When the hafnium tantalum carbide HfTaC2 in R-3m is calculated with DFT (PBE), the ρ_calc is 13.42 g cm⁻³, the mean distance to the closest neighbouring atom is 2.266 Å, the unit-cell parameter a is 3.221 Å, the c-axis length is 15.84 Å and the average nearest-neighbor distance at the 6-coordinate Ta site is 2.251 Å. Experimentally, Ta0.5Hf0.5C (alloy, rock salt, Fm-3m) has a density of 13.6 g/cm³ (X-ray diffraction).